Simulation summary

formula  symmetry  functional  result
Cs2PbUS4  P2/m  r2SCAN+rVV10  field gradient Vzz (Pb) 1.69 ×10²¹ V/m²; field gradient's asymmetry (Pb) 0.03
Tl2IrF6  I4/mmm  r²SCAN  field gradient Vzz (Tl) 2.56 ×10²¹ V/m²; field gradient's asymmetry (Tl) 0.00
Ti2Pd2Pt  Cmcm  r²SCAN  field gradient Vzz (Ti) 1.21 ×10²¹ V/m²; field gradient's asymmetry (Ti) 0.45; quadrupole coupling size (Ti) 7.21 MHz; highest NQR line (Ti) 1.51 MHz; field gradient Vzz (Pd) -6.07 ×10²¹ V/m²; field gradient's asymmetry (Pd) 0.07
TaC2H6TeCl5  Cmc21  r2SCAN+rVV10  field gradient Vzz (Ta) 14.5 ×10²¹ V/m²; field gradient's asymmetry (Ta) 0.02; quadrupole coupling size (Ta) 1112 MHz; highest NQR line (Ta) 238 MHz; field gradient Vzz (C) 2.71 ×10²¹ V/m²; field gradient's asymmetry (C) 0.04
La4Mn3Sb8  I-42m  r2SCAN+rVV10  field gradient Vzz (La) -2.00 ×10²¹ V/m²; field gradient's asymmetry (La) 0.74; quadrupole coupling size (La) 9.94 MHz; highest NQR line (La) 2.01 MHz
MgMn2Ge4O12  C2  r2SCAN+U  field gradient Vzz (Mg) 1.57 ×10²¹ V/m²; field gradient's asymmetry (Mg) 0.93; quadrupole coupling size (Mg) 7.56 MHz; highest NQR line (Mg) 2.02 MHz
SbOF3  P212121  r²SCAN  field gradient Vzz (Sb) -16.1 ×10²¹ V/m²; field gradient's asymmetry (Sb) 0.39; quadrupole coupling size (Sb) 211 MHz; highest NQR line (Sb) 61.5 MHz; field gradient Vzz (O) 15.1 ×10²¹ V/m²; field gradient's asymmetry (O) 0.48
ScZrGaAl  P2/m  r²SCAN  field gradient Vzz (Al) -2.78 ×10²¹ V/m²; field gradient's asymmetry (Al) 0.27; quadrupole coupling size (Al) 9.86 MHz; highest NQR line (Al) 2.92 MHz
Ru(HF2)F4  P-1  r2SCAN+rVV10  field gradient Vzz (Ru) 18.8 ×10²¹ V/m²; field gradient's asymmetry (Ru) 0.02; quadrupole coupling size (Ru) 209 MHz; highest NQR line (Ru) 62.8 MHz; field gradient Vzz (H) 0.97 ×10²¹ V/m²; field gradient's asymmetry (H) 0.27
C17H14Cu2I2NP  P-1  r2SCAN+rVV10  field gradient Vzz (N) -6.19 ×10²¹ V/m²; field gradient's asymmetry (N) 0.12; quadrupole coupling size (N) 3.06 MHz; highest NQR line (N) 2.39 MHz; field gradient Vzz (P) -9.71 ×10²¹ V/m²; field gradient's asymmetry (P) 0.11
Ti4N3S  P63/mmc  r²SCAN  field gradient Vzz (S) 3.99 ×10²¹ V/m²; field gradient's asymmetry (S) 0.00; quadrupole coupling size (S) 6.69 MHz; highest NQR line (S) 3.35 MHz
LaLuS3  Cmcm  r²SCAN  field gradient Vzz (La) -5.85 ×10²¹ V/m²; field gradient's asymmetry (La) 0.60; quadrupole coupling size (La) 29.1 MHz; highest NQR line (La) 6.01 MHz; field gradient Vzz (Lu) -8.57 ×10²¹ V/m²; field gradient's asymmetry (Lu) 0.51
YZrCu  Cmcm  r²SCAN  field gradient Vzz (Y) 3.17 ×10²¹ V/m²; field gradient's asymmetry (Y) 0.81; field gradient Vzz (Zr) 7.16 ×10²¹ V/m²; field gradient's asymmetry (Zr) 0.74; quadrupole coupling size (Zr) 30.5 MHz; highest NQR line (Zr) 8.41 MHz
In2GaI5  Cm  r2SCAN+rVV10  field gradient Vzz (In) -8.64 ×10²¹ V/m²; field gradient's asymmetry (In) 0.50; quadrupole coupling size (In) 161 MHz; highest NQR line (In) 26.3 MHz; field gradient Vzz (Ga) 1.58 ×10²¹ V/m²; field gradient's asymmetry (Ga) 0.59
RhGa2  Pnma  r²SCAN  field gradient Vzz (Rh) -4.78 ×10²¹ V/m²; field gradient's asymmetry (Rh) 0.11
Sr2Au7Sb  P-4m2  r²SCAN  field gradient Vzz (Sr) 4.27 ×10²¹ V/m²; field gradient's asymmetry (Sr) 0.02; quadrupole coupling size (Sr) 31.5 MHz; highest NQR line (Sr) 5.25 MHz; field gradient Vzz (Sb) -16.2 ×10²¹ V/m²; field gradient's asymmetry (Sb) 0.00
Sr2ScWO6  P-1  r2SCAN+U  field gradient Vzz (Sr) -2.38 ×10²¹ V/m²; field gradient's asymmetry (Sr) 0.29; quadrupole coupling size (Sr) 17.6 MHz; highest NQR line (Sr) 2.91 MHz; field gradient Vzz (Sc) 1.74 ×10²¹ V/m²; field gradient's asymmetry (Sc) 0.44
CrV16O41  Pmm2  r2SCAN+U+rVV10  field gradient Vzz (Cr) -6.95 ×10²¹ V/m²; field gradient's asymmetry (Cr) 0.73; quadrupole coupling size (Cr) 25.2 MHz; highest NQR line (Cr) 13.7 MHz
Ba3SiSe5  Pnma  r2SCAN+rVV10  field gradient Vzz (Si) 0.31 ×10²¹ V/m²; field gradient's asymmetry (Si) 0.79
ScHfRuRh  P4mm  r²SCAN  field gradient Vzz (Sc) 0.10 ×10²¹ V/m²; field gradient's asymmetry (Sc) 0.00; quadrupole coupling size (Sc) 0.536 MHz; highest NQR line (Sc) 0.115 MHz; field gradient Vzz (Hf) 2.90 ×10²¹ V/m²; field gradient's asymmetry (Hf) 0.00
CsPbAsS4  P21  r2SCAN+rVV10  field gradient Vzz (As) 2.25 ×10²¹ V/m²; field gradient's asymmetry (As) 0.19; quadrupole coupling size (As) 16.9 MHz; highest NQR line (As) 8.52 MHz
Cd(O2)Cl2  C2/m  r2SCAN+rVV10  field gradient Vzz (Cd) 1.86 ×10²¹ V/m²; field gradient's asymmetry (Cd) 0.00; field gradient Vzz (Cl) -3.04 ×10²¹ V/m²; field gradient's asymmetry (Cl) 0.03; quadrupole coupling size (Cl) 6.01 MHz; highest NQR line (Cl) 3.00 MHz
RhSi4P4  P1  r²SCAN  field gradient Vzz (Rh) 2.24 ×10²¹ V/m²; field gradient's asymmetry (Rh) 0.91
RbSm2Ag3Se5  Cmcm  r2SCAN+rVV10  field gradient Vzz (Rb) 1.84 ×10²¹ V/m²; field gradient's asymmetry (Rb) 0.23; quadrupole coupling size (Rb) 5.95 MHz; highest NQR line (Rb) 3.00 MHz